First-principles data

crystal, case, method, remark, "core-level Ru 3d5/2 binding-energy shift (relative to Ru bonded to 10 C in gaseous RuCp2, after adding the adsorbate-free surface's work function) [eV]"
clean (110)-oriented RuAl surface, "Ru atom (bonded to 10 C) of intact adsorbed RuCp2, θ = 1.00 nm⁻²", PBEsol ΔSCF on r²SCAN+rVV10 geometries, "not checked against measurements; at best metastable, as a reacted form is lower; a charge-transfer final state, so the main line may lie higher; less sure for a transition metal in a compound", -0.58